First-principles data

a Wulff-shaped particle of tetragonal (P42/nmc) Hf0.5Zr0.5O2, bare, from bulk and surface energies alone by LDA on r²SCAN+rVV10 geometries (remark: the same calculation in r2SCAN+rVV10 missed its lab check; rough under about 2 nm) -> equivalent sphere diameter below which it is more stable than the monoclinic (P21/c) phase (at that phase's density) 0.62 nm
isolated neutral Mn–Pb atom pair, lowest unrestricted SCF solution located by scalar-relativistic Hartree-Fock (remark: unlike r2SCAN's) -> Nα − Nβ at R = 1 Å 5, Nα − Nβ at R = 1.2 Å 5, Nα − Nβ at R = 1.3 Å 7, Nα − Nβ at R = 1.4 Å 7, Nα − Nβ at R = 1.5 Å 5
LuPt2Si2 (lutetium platinum silicide) (I4/mmm), cell and coordinates from the r²SCAN meta-GGA by PBEsol + Boltzmann transport with a constant mean free path (remark: the same calculation in r2SCAN missed its lab check; a component's sign depends on the scattering that is assumed) -> ordinary RH at 295 K (H ∥ a, low-field limit, negative if electron-like) 1.86 ×10⁻¹⁰ m³/C, ordinary Hall resistivity per unit field ρH/B at 295 K for weak B along c (negative for electron-like conduction) 0.497 ×10⁻¹⁰ m³/C, ordinary Hall coefficient R0 in the weak-field limit at 295 K, averaged over directions (negative for electron-like carriers) 1.41 ×10⁻¹⁰ m³/C
initially clean α-Al2O3(0001) surface with 10.2 O atoms per nm² each replaced by 2 F, 1.37 nm^2 surface supercell by r²SCAN+rVV10 (remark: a rebuilt layer, which a real surface needn't reach; from a provisional projection) -> ICOHP before modification, averaged over the intact back bonds between O and lifted surface Al bound to 3 added F -6.94 eV, average ICOHP of the intact Al–O back bonds after modification for a lifted surface Al atom bonded to 3 added F -6.27 eV
B-Ta2O5, Se substituting for O, 8f Wyckoff site, 2 Ta neighbours, mean distance 1.92 Å by r²SCAN -> closest selenium–oxygen distance, charge state +6 1.64 Å, displacement of Se from the lattice site in charge state +6 1.49 Å, closest selenium–oxygen distance, charge state +4 1.73 Å, displacement of Se from the lattice site in charge state +4 1.35 Å, closest selenium–oxygen distance, charge state +2 1.87 Å, displacement of Se from the lattice site in charge state +2 0.80 Å
diamond cubic Si, Ge substitutional, ground-state configuration in each charge state by HSE -> relaxation volume of the defect with charge 0 2.4 Å3, slope of the defect formation energy versus biaxial strain in the (001) plane (tensile positive) for charge state 0 -18 meV/%, strain derivative of the defect formation energy under uniaxial tension along [110], charge state 0 -9 meV/%
gaseous InI3 in the saturated vapor over solid In2I6, hypothetical molecular crystal, P21/c, primitive cell containing 2 f.u., structure prototype: the Ga analog by PBE0-D4//rev-vdW-DF2 (remark: the same calculation in rev-vdW-DF2 missed its lab check on differences between like compounds; melting and decomposition are ignored; the real compound may be bridged, and far less volatile) -> equilibrium mole fraction at the temperature corresponding to a vapor pressure of 1 mmHg 0.64
bare Cu2O(111) surface, ordered monolayer of the thiol C6H6S (R-SH → RS* + H*, R = phenyl, H* on a surface anion) by r²SCAN+rVV10 on rev-vdW-DF2 geometries (remark: not checked against measurements; a non-stoichiometric surface may be more stable; a small difference, which magnifies errors; at one density or more, the molecules pull a cation off the surface, and may etch it; at one density or more, includes a rearrangement of the surface) -> ΔE per added molecule (3.23 → 4.84 molecules/nm², ΔE < 0 favorable) -1.5 eV
Mn_6 cluster on an h-BN monolayer, lowest-lying isomer found, unreacted with the support by rev-vdW-DF2 (remark: the same calculation in r2SCAN+rVV10 missed its lab check; a cluster changed between flat and heaped in this method) -> average adatom–adatom binding energy per atom of the cluster, isolated-adatom reference (positive = attractive) 1.54 eV, energy required to detach a single atom from the cluster onto the bare surface as an isolated adatom 2.58 eV, average energy per atom needed to remove all atoms of the cluster from the surface to vacuum as free atoms 1.70 eV, ΔE of fission into supported clusters of size 4 and 2 4.69 eV, ΔE of fission into supported clusters of size 3 and 3 5.16 eV
hydroxylated monoclinic HfO2(-111), with 2.3 terminal OH and 2.3 bridging OH per nm², surface Hf atom (bonded to 6 O, and to C of the adsorbate; 1.6 Å below the adsorbate-free surface's top heavy atom) beside intact adsorbed RuCp2, coverage 0.76 per nm² by HSE06 ΔSCF on r²SCAN+rVV10 geometries (remark: its lab check passed, but had no case like this; less sure, as electrons probably drifted into a level that the hole pulls down; less sure for a transition metal in a compound) -> Hf 4f7/2 CLS relative to the substrate component 0.29 eV
cation-codoped polar orthorhombic Hf0.5Zr0.5O2 containing Gd (3.12% of cation sites) and Ta (3.12% of cation sites), fully relaxed, single Hf15Zr15GdTaO64 SQS by GGA-PBEsol (remark: not checked against measurements) -> one third of the trace of the optical dielectric tensor 5.34
the reaction AlH(EtCp)* → Al(EtCp)* + H* on Al/Ir-terminated IrAl(110) by harmonic transition-state theory on rev-vdW-DF2 (remark: this method missed its lab check on barriers; DFT didn't follow the whole path) -> log10 kf(200 °C) in s⁻¹ 6.2, log10 kf(300 °C) in s⁻¹ 7.3, log10 kf(400 °C) in s⁻¹ 8.2, log10 of the reverse rate constant in s⁻¹ at 300 °C, per site at unit coverages 1.0
wurtzite GaN, pair made of O substituting for N and Li substituting for Ga, ground-state configuration in each charge state by HSE (remark: not checked against measurements) -> relaxation volume of the defect with charge 0 1.8 Å3, slope of the defect formation energy versus biaxial strain in the (001) plane (tensile positive) for charge state 0 -71 meV/%, minimum ∂E_form/∂ε over orientations, uniaxial tension along [100] with lateral relaxation, charge state 0 -25 meV/%, maximum ∂E_form/∂ε over orientations, uniaxial tension along [100] with lateral relaxation, charge state 0 -23 meV/%
surface reaction SiI2CH2CHCH2* → SiICH2CHCH2* + I* on the Si-terminated IrSi(011) surface (axes b < a < c) by optB88-vdW//rev-vdW-DF2 (remark: not checked against measurements) -> reaction energy relative to isolated adsorbed species, without coadsorbate interactions -0.48 eV
single Cu adatom on one layer of pseudomorphic Rh on Ru(0001) by transition-state theory on r²SCAN+rVV10 (remark: not checked against measurements; the added element's arrangement is assumed; only a scale, as the barrier is under 3 kT) -> site-to-site jump frequency per path along the easiest direction at 250 °C 1.8e+11 s⁻¹, site-to-site jump frequency per path along the easiest direction at 400 °C 3.1e+11 s⁻¹
gas-phase proton-transfer reaction SiH2I2 + N2H4 → SiH2INHNH2 + HI by ωB97X-D3(BJ) -> internuclear separation of the reacting Si–I bond in the first reactant 2.41 Å, Mayer bond order of the first reactant's reacting silicon–iodine bond 1.18, atomic charge of Si in the first reactant from Hirshfeld population analysis 0.24 e, length of the reacting H–N bond in the second reactant 1.02 Å, MBO(H–N) for the reacting bond in the second reactant 0.99